Simulation summary

Pb3ZnSTe3 (Amm2) was studied in DFT (PBEsol), where its Voigt–Reuss–Hill shear modulus equals 16.84 GPa, its Young's modulus (Voigt–Reuss–Hill average) equals 43.74 GPa, its VRH Poisson's ratio equals 0.298, its longitudinal sound velocity vl (polycrystalline) equals 2.815 km/s, its S-wave velocity of the polycrystalline material equals 1.509 km/s and its Debye temperature derived from elastic moduli equals 159.8 K. Within MACE-MPA-0 (machine-learned potential), Na2CdSnO4 (sodium cadmium tin oxide) (I-4) is found to have a Voigt–Reuss–Hill shear modulus of 17.03 GPa, a Young's modulus (Voigt–Reuss–Hill average) of 46.03 GPa, a stiffness matrix element C11 of 76.29 GPa, a stiffness matrix element C12 of 41.73 GPa, a stiffness matrix element C13 of 48.10 GPa and a stiffness matrix element C33 of 50.69 GPa. Within PET-OMAD-S (machine-learned potential), BaMgCu intermetallic (P-6m2) is found to have a Voigt–Reuss–Hill shear modulus of 7.47 GPa, a Young's modulus (Voigt–Reuss–Hill average) of 20.62 GPa, a stiffness matrix element C11 of 42.40 GPa, a stiffness matrix element C12 of 34.43 GPa, a stiffness matrix element C13 of 20.09 GPa and a stiffness matrix element C33 of 32.67 GPa. Ag8TeF6 (R-3) was studied in SevenNet-0 (machine-learned potential), where its Voigt–Reuss–Hill shear modulus equals 12.72 GPa, its Young's modulus (Voigt–Reuss–Hill average) equals 35.44 GPa, its stiffness matrix element C11 equals 62.82 GPa, its stiffness matrix element C12 equals 38.55 GPa, its stiffness matrix element C13 equals 57.15 GPa and its stiffness matrix element C33 equals 113.7 GPa.